Computed values

Ga3VO6 in F222 by r2SCAN+U -> largest local moment 1.50 μ_B, μ_0M 0.00 T, lowest energy among non-FM spin configurations, referenced to FM -59 meV per magnetic atom
tetragonal Sn8Ir6Fe4Ta7Ti in P-42_1m by DFT-r2SCAN -> largest local moment 2.24 μ_B, μ_0M 0.00 T, spin polarization ratio at the Fermi energy (absolute value) 0.00 %, lowest energy among non-FM spin configurations, referenced to FM -95 meV per magnetic atom